Computed values

## LaAgBi2 (P4/nmm)
r2SCAN results
net magnetic moment: 0.00 μB/atom

## PtRh2O4 (P-3m1, trigonal)
r2SCAN results
remark: the magnetic order is undecided
net magnetic moment: 0.14 μB/atom

## PNH4 (P41)
r2SCAN+D4 results
net magnetic moment: 0.00 μB/atom

## URhGa5 (P4/mmm, tetragonal)
PBE results
net magnetic moment: 0.00 μB/atom

## FeCoPt (I4mm, tetragonal)
r2SCAN results
net magnetic moment: 1.81 μB/atom

## CsLaHgTe3 (Cmcm)
r2SCAN results
net magnetic moment: 0.00 μB/atom

## Cu3GaTiSe4 (P-43m, cubic)
r2SCAN results
net magnetic moment: 0.00 μB/atom

## La3B12O2 (I4/mmm, tetragonal)
PBE results
net magnetic moment: 0.00 μB/atom

## K3Fe2Te4F (Imm2)
r2SCAN+rVV10 results
net magnetic moment: 0.00 μB/atom

## K3Ta3Si2O13 (P-62m)
r2SCAN+rVV10 results
net magnetic moment: 0.00 μB/atom

## LuFeH3 (Cmcm)
PBE results
net magnetic moment: 0.00 μB/atom

## Hg2CuTi-type Ti2MnAl
PBE results
net magnetic moment: 0.00 μB/atom

## LuBi2O4I (P4/mmm, tetragonal)
HSE06 results
net magnetic moment: 0.00 μB/atom

## Li2Mn(O2)3 (R-3, rhombohedral)
r2SCAN+U results
net magnetic moment: 0.00 μB/atom

## RbNa2CrO4 (I-42m, tetragonal)
r2SCAN+U results
net magnetic moment: 0.00 μB/atom

## MnSc2O4 (Fd-3m)
PBE results
net magnetic moment: 0.00 μB/atom

## TaB4 (P4/mbm, tetragonal)
PBE results
net magnetic moment: 0.00 μB/atom

## WOsB4 (P-6m2, hexagonal)
r2SCAN results
net magnetic moment: 0.00 μB/atom

## fluorite-type SnO2 (Fm-3m, cubic)
HSE06 results
net magnetic moment: 0.00 μB/atom

## Sr2Lu2Hg3O8 (R-3m, rhombohedral)
r2SCAN results
net magnetic moment: 0.00 μB/atom

## Li2LaTe2 (I4/mmm, tetragonal)
PBE results
net magnetic moment: 0.00 μB/atom

## Li9Sn2Si (P2/m, monoclinic)
r2SCAN results
net magnetic moment: 0.00 μB/atom

## MnWBr5 (C2221)
r2SCAN+U+rVV10 results
net magnetic moment: 0.00 μB/atom

## BaPbF4 (P4/nmm, tetragonal)
r2SCAN+rVV10 results
net magnetic moment: 0.00 μB/atom

## CaFeOSe (Cmc21, orthorhombic)
r2SCAN results
net magnetic moment: 0.00 μB/atom

## Sr2IrH5 (I4mm, tetragonal)
PBE results
net magnetic moment: 0.00 μB/atom

## RbTlTe2 (I-4)
r2SCAN results
net magnetic moment: 0.00 μB/atom

## KPb2I5 (I4/mcm)
r2SCAN+rVV10 results
net magnetic moment: 0.00 μB/atom

## Mn2F3 (P-31m, trigonal)
r2SCAN+U results
net magnetic moment: 0.00 μB/atom

## UAs2 (Cmmm, orthorhombic)
HSE06 results
net magnetic moment: 0.69 μB/atom

## HfTi2O6 (P42/mnm, tetragonal)
r2SCAN+rVV10 results
net magnetic moment: 0.00 μB/atom

## V2N (Pnnm, orthorhombic)
r2SCAN results
net magnetic moment: 0.00 μB/atom